| crystal | space group | method | remark | result |
|---|---|---|---|---|
| (116)-oriented ScInSn surface | I41/amd | r2SCAN meta-GGA | on (116), C next to Sn, O to Sc | r2SCAN activation energy for dissociation of adsorbed CO2 1.27 eV |
| (100)-oriented CuAsTe surface | Pnma | r2SCAN meta-GGA | on (100), C next to Cu, O to Te | r2SCAN activation energy for dissociation of adsorbed CO2 2.69 eV; activation barrier E_a for dissociative adsorption of CO2(g) calculated with the r2SCAN functional 2.559 eV; dissociative chemisorption energy of CO2 with fragments on neighbouring sites at the r²SCAN level 2.33 eV; CO2 dissociation TS energy (r2SCAN) 2.56 eV |
| (10-1)-oriented Fe3NiAs4 surface | Pm | r2SCAN meta-GGA | on the first side of (10−1), C next to Fe, O to As and Fe | r2SCAN activation energy for dissociation of adsorbed CO2 1.18 eV; activation barrier E_a for dissociative adsorption of CO2(g) calculated with the r2SCAN functional 0.997 eV; dissociative chemisorption energy of CO2 with fragments on neighbouring sites at the r²SCAN level 0.02 eV; CO2 dissociation TS energy (r2SCAN) 1.00 eV |
| (201)-oriented TiFeNi6 surface | P4/mmm | r2SCAN meta-GGA | on (201), next to Ni and Ti | r2SCAN activation energy for dissociation of adsorbed CO2 0.50 eV; CO2 dissociation TS energy (r2SCAN) -1.06 eV |
| (10-10)-oriented MnCo5Ge3 surface | P63/mcm | r2SCAN meta-GGA | on the first side of (10−10), next to Co | r2SCAN activation energy for dissociation of adsorbed CO2 0.69 eV; activation barrier E_a for dissociative adsorption of CO2(g) calculated with the r2SCAN functional 0.573 eV; CO2 dissociation TS energy (r2SCAN) 0.57 eV |